DFT results

amorphous SiO2 surface bearing 4.1 OH per square nanometre, etch step (*O)3SiF + HF(g) + HF(g) → (*O)2SiF2 + *OH + HF(g) (HF breaking the Si-O back bond, with a second HF as the proton's relay), initial first coordination shell of one Si: F at 1.56 Å and O at 1.61, 1.62, 1.63 Å, in-plane cell area 1.45 nm² by r²SCAN+rVV10 (remark: one patch of a glass that a learned potential made; one site of one small amorphous model; the surface is metastable, as it has a lower form) → interatomic Si-F distance in the activated complex (bond made by the reaction) 1.87 Å, interatomic F-H distance in the activated complex (bond made by the reaction) 1.17 Å, interatomic O-H distance in the activated complex (bond made by the reaction) 1.22 Å, F-H distance at the transition state, a bond that the reaction breaks, shorter of two 1.12 Å, F–H distance at the saddle point, longer of two bonds broken by the reaction 1.14 Å, Si-O separation at the saddle point (bond broken in the reaction) 1.76 Å
As_Ni in NiSi(010) (Ni/Si-terminated, site depth 0.1 Å), b < a < c setting, As relaxes off-site by rev-vdW-DF2 (remark: this method missed its lab check on pure metals) → reaction energy for substituting As for Ni, consuming AsH3(g) and releasing 3/2 H2(g) and ferromagnetic Ni(s) -0.58 eV, E_segr from a like site at 5.0 Å depth to this site (negative if exothermic) -3.26 eV
tetragonal LaCoSi3 [I4mm], geometry optimized at the r²SCAN level by PBEsol + Boltzmann transport with a constant mean free path (remark: the same calculation in r2SCAN missed its lab check) → ordinary RH (B ∥ a, B → 0, 295 K) 0.357 ×10⁻¹⁰ m³/C, normal Hall coefficient at 295 K in a weak magnetic field parallel to c (negative for n-type conduction) 1.35 ×10⁻¹⁰ m³/C, directionally averaged low-field Hall coefficient R0 at T = 295 K 0.689 ×10⁻¹⁰ m³/C
gas-phase reaction SiPh(NMe2)3 → Si(NMe2)3 + Ph by ωB97M(2)//PBE0-D3(BJ) (remark: not checked against measurements) → BDE_298 441.9 kJ mol⁻¹
clean Ta(110), ordered monolayer of the carboxylic acid C9H18O2 (R-COOH → RCOO* + ½ H2, R = octyl), grafting density 5.21 molecules/nm², 2 per simulation cell by rev-vdW-DF2 (remark: not checked against measurements; a carboxylate has bent over, and binds through its carbon too) → grafting energy per molecule from the vapour onto the ungrafted surface (favourable when negative) -3.47 eV, SAM formation energy per area vs the unfunctionalized surface and gas-phase precursor (favorable when negative) -18.1 eV/nm²
hydrogen transfer to the surface (SiH2I2* → SiHI2* + H*) on tetragonal MoSi2(112) with Si termination and an initial Si adatom density of 16.9 nm⁻², A = 1.24 nm² by optB88-vdW//rev-vdW-DF2 (remark: the same calculation in rev-vdW-DF2 missed its lab check on clean surfaces' barriers; the layer has a lower arrangement that the search missed; the surface itself rearranges; counts from the reactant's rearranged layer; a lower path, on which other bonds change too, may exist) → Ea,app (from the gas-phase reactant) -0.50 eV
cubic Al3Sc [Pm-3m], nitrogen atoms inserted at random interstitial positions, c = 12.0/100 per lattice site by r²SCAN on PBEsol geometries → electronic density of states at the Fermi energy, N(EF) 0.32 states/(eV atom)
GaN (wurtzite), Gd content 41.7% of cation sites, 0 GPa, one Ga28Gd20N48 quasirandom supercell, lowest of the unconstrained ferroelectric switching paths found, 48 formula units by DFT (r2SCAN) (remark: not checked against measurements) → ferroelectric switching barrier 42.3 meV per formula unit